Computed values

Within HSE06, In4P3As (space group P3m1, No. 156) is found to have a lowest ω_opt(Γ) (< 0 if imaginary) of 41.82 cm⁻¹.

Within rVV10, TlHI2 (space group C2/c, No. 15) is found to have a theoretical minimum vertical band gap of 2.829 eV.